Simulation summary

| Formula | System | Theory | Remark | Reactant Ead (negative for exothermic adsorption) [eV] | Energy of reaction ΔEr (reactants and products both separated) [eV] | ΔE (separated reactants → adsorbed products, before desorption) [eV] | Energy of desorption of the volatile reaction product [eV] |
|---|---|---|---|---|---|---|---|
| α-cristobalite SiO₂(101) slab with 4.9 single Si–OH groups per square nanometer of surface | reaction O-SiCl3* + H2O2 → O-SiCl2(OOH)* + HCl (co-reactant's ligand exchange; following O-H* + SiCl4 → O-SiCl3* + HCl; the grafted Si is bonded to one O of the surface), computational cell spanning 1.63 nm^2 | HSE06-D3(BJ)//r2SCAN+rVV10 with a ωB97M-V cluster correction | not checked against measurements | -0.60 | -0.03 | -0.48 | 0.45 |